Computed values

Compound  Symmetry  System  Functional  Remark  Result
GaCoMg  I4mm  -  SevenNet-0 (machine-learned potential)  doubtful: it relaxed to a cell whose proportions differ from the given one's by over 8%; without LO-TO splitting  highest zone-center phonon frequency 276 cm-1
Al$_2$Ru$_2$Ge  P$\bar{3}$m1  same cell size and shape as Co$_2$Al$_2$Ge  HSE06  -  lowest optical phonon at the zone centre (negative if imaginary) 101.7 cm⁻¹
ordered Mg$_{0.5}$Zn$_{0.5}$Se  I$\bar{4}$2d  -  HSE06  -  calculated band gap 3.0 eV
NaLaVO4  P4/nmm  -2.25% uniaxial strain along [001]  PBEsol  not the ground state; without LO-TO splitting  highest zone-center phonon frequency 895 cm-1
AgZrIn  P6$_3$/mmc  -  HSE06  -  formation energy -0.2 eV/atom
NbInO$_4$  Pnc2  -  r2SCAN  -  lattice constant a 5.200 Å; lattice constant b 4.831 Å; lattice constant c 5.807 Å; density 6.186 g/cm³; mean distance to the nearest neighbour 1.941 Å; shortest distance from O to its first shell of neighbours 1.875 Å
VNa$_3$S$_3$Se  R3m  -  r2SCAN  -  volume 40 Å³/atom
BiTlAg$_2$Cl$_6$  R3  biaxially strained by +3% in the (0001) plane, cell otherwise fixed  PBEsol  -  lowest optical phonon at the zone centre (negative if imaginary) 11.68 cm⁻¹; mean electronic relative permittivity 4.324; long-wavelength refractive index (mean over directions) 2.079; birefringence (extraordinary less ordinary index) -0.067